Simulation summary

Ag2CO3 (disilver carbonate) (P-1), with the lattice vectors of Na2CO3 by DFT-PBE => orientationally averaged effective hole mass (harmonic average) 1.351 m_e
yttrium scandium niobium oxide (YScNb2O8) (P2), (001) plane strained biaxially by +0.75% by DFT-PBEsol (remark: doubtful) => orientationally averaged effective hole mass (harmonic average) 3.040 m_e